According to r2SCAN meta-GGA, Pt2B [P6_3/mmc, #194] has a density of 17.36 g/cm³, a cohesive energy of 6.04 eV/atom and a states at Fermi level of 0.602 per eV per atom.
According to r2SCAN meta-GGA, Ba6Hf5TaO17N [Pmmm] has a density of 8.37 g/cm³, an energy above competing phases of 9 meV/atom and a cohesive energy of 6.98 eV/atom.
At the r2SCAN+rVV10 level, ordered SnSb0.5As1.5 [I4/mmm, #139] shows a density of 6.83 g/cm³, an energy above competing phases of 33 meV/atom, a cohesive energy of 3.19 eV/atom and a states at Fermi level of 0.44 per eV per atom.
According to r2SCAN meta-GGA, ordered AuIn0.5Ga1.5 [P-4m2, #115] has a density of 9.83 g/cm³, an energy above competing phases of 23 meV/atom, a cohesive energy of 3.18 eV/atom and a states at Fermi level of 0.30 per eV per atom.
According to r2SCAN+rVV10, ScAgTe2 [P3m1, #156] has a density of 5.89 g/cm³, an energy above competing phases of 48 meV/atom and a cohesive energy of 3.98 eV/atom.
According to r2SCAN+rVV10, Ga7La8Si9 [P-6m2, #187] has a density of 5.79 g/cm³, an energy above competing phases of 18 meV/atom, a cohesive energy of 4.90 eV/atom and a states at Fermi level of 0.32 per eV per atom.
According to r2SCAN meta-GGA, NiSmO3 [R-3c, #167] has a density of 7.98 g/cm³, an energy above competing phases of 14 meV/atom and a states at Fermi level of 0.11 per eV per atom.
At the r2SCAN+U+rVV10 level, K2Ge2O5 [Pbcn, #60] (treated as non-magnetic) shows a density of 3.21 g/cm³.
According to r2SCAN meta-GGA, Pd2LaO3 [Pmmn, #59] has a density of 7.50 g/cm³, an energy above competing phases of 251 meV/atom, a cohesive energy of 5.09 eV/atom and a states at Fermi level of 0.30 per eV per atom.
At the r2SCAN meta-GGA level, orthorhombic perovskite GaYO3 shows a density of 6.25 g/cm³, an energy above competing phases of 31 meV/atom and a cohesive energy of 6.10 eV/atom.
According to r2SCAN meta-GGA, LiSiB [P6_3mc, #186] has a density of 2.45 g/cm³, an energy above competing phases of 110 meV/atom and a cohesive energy of 4.25 eV/atom.
At the r2SCAN meta-GGA level, NiCoFeMnB4 [Pmm2, #25] shows a density of 7.08 g/cm³, an energy above competing phases of 50 meV/atom, a cohesive energy of 5.54 eV/atom and a states at Fermi level of 0.36 per eV per atom.
According to r2SCAN meta-GGA, Ca2Y6SbSe7 [R-3m] has a density of 5.33 g/cm³, an energy above competing phases of 6 meV/atom, a cohesive energy of 5.08 eV/atom and a states at Fermi level of 0.31 per eV per atom.
According to r2SCAN+rVV10, NaC4 [R-3m, #166] has a density of 1.47 g/cm³, an energy above competing phases of 38 meV/atom, a cohesive energy of 6.36 eV/atom and a states at Fermi level of 0.23 per eV per atom.
At the r2SCAN meta-GGA level, Ti3MgN4 [Pm-3m, #221] shows a density of 4.90 g/cm³, an energy above competing phases of 7 meV/atom, a cohesive energy of 6.13 eV/atom and a states at Fermi level of 0.24 per eV per atom.
At the r2SCAN meta-GGA level, WTaC2 [P6_3/mmc, #194] shows a density of 14.69 g/cm³, a cohesive energy of 7.99 eV/atom and a states at Fermi level of 0.32 per eV per atom.
According to r2SCAN+rVV10, AlCsTe2 [C2/c, #15] has a density of 4.41 g/cm³, an energy above competing phases of -106 meV/atom and a cohesive energy of 3.39 eV/atom.
According to r2SCAN meta-GGA, GaY4N3 [P6_3/mmc, #194] has a density of 5.64 g/cm³, an energy above competing phases of 83 meV/atom, a cohesive energy of 5.79 eV/atom and a states at Fermi level of 0.22 per eV per atom.
At the r2SCAN+rVV10 level, GaAl3Sb4 [P-43m] shows a density of 4.56 g/cm³, an energy above competing phases of 2 meV/atom and a cohesive energy of 3.41 eV/atom.
At the DFT (PBEsol) level, CaLaWO4F3 [Cc] shows a density of 5.97 g/cm³ and an energy above competing phases of 89 meV/atom.
At the r2SCAN meta-GGA level, SnMgO2F2 [Pca2_1, #29] shows a density of 5.11 g/cm³, an energy above competing phases of 90 meV/atom and a cohesive energy of 4.83 eV/atom.
According to r2SCAN meta-GGA, Co3P [Cmcm, #63] has a density of 7.68 g/cm³, an energy above competing phases of 108 meV/atom, a cohesive energy of 4.63 eV/atom and a states at Fermi level of 0.44 per eV per atom.
According to r2SCAN meta-GGA, HfGeO4 [Cmmm, #65] has a density of 7.96 g/cm³, an energy above competing phases of 119 meV/atom and a cohesive energy of 6.31 eV/atom.
At the r2SCAN meta-GGA level, In4S5 [I4/m, #87] shows a density of 5.11 g/cm³, an energy above competing phases of 92 meV/atom, a cohesive energy of 3.36 eV/atom and a states at Fermi level of 0.20 per eV per atom.
At the r2SCAN+U level, CoLiSiO4 [C2, #5] shows a density of 3.14 g/cm³ and an energy above competing phases of 127 meV/atom.
At the r2SCAN meta-GGA level, ScLaSiO [P4/nmm, #129] shows a density of 4.35 g/cm³, an energy above competing phases of 248 meV/atom and a cohesive energy of 5.71 eV/atom.
According to DFT (PBEsol), SrInSn4 [Cmmm] has a density of 6.78 g/cm³, an energy above competing phases of 93 meV/atom and a states at Fermi level of 0.51 per eV per atom.
According to rev-vdW-DF2, Sn4Ge4SeS7 [Pm, #6] has a density of 4.81 g/cm³ and an energy above competing phases of 5 meV/atom.
According to rev-vdW-DF2, Ta3CsTe3 [P6_3/m, #176] has a density of 8.25 g/cm³, an energy above competing phases of 85 meV/atom and a states at Fermi level of 0.94 per eV per atom.
At the r2SCAN meta-GGA level, ZnTc16Zr4Sc3 [P3m1, #156] shows a density of 8.84 g/cm³, a cohesive energy of 5.97 eV/atom and a states at Fermi level of 1.017 per eV per atom.
According to r2SCAN meta-GGA, Ba2Te7O16 [P1, #1] has a density of 5.17 g/cm³, an energy above competing phases of 71 meV/atom and a cohesive energy of 4.05 eV/atom.
According to r2SCAN+U, V4Nb5O12 [Pm, #6] has a density of 6.00 g/cm³ and an energy above competing phases of 35 meV/atom.